First-principles data

formula & system & method & remark & result \\
\hline
4H-silicon carbide & B hopping between interstitial positions, charge state +3 & RPA+ on r2SCAN's orbitals & this method missed its lab check & hopping barrier within the (0 0 1) plane 1.43 eV \\
θ-alumina & Na hopping between interstitial positions, charge state +1 & CCSD(T) embedded in RPA+ & this method missed its lab check & migration energy along the [0 1 0] direction 0.40 eV \\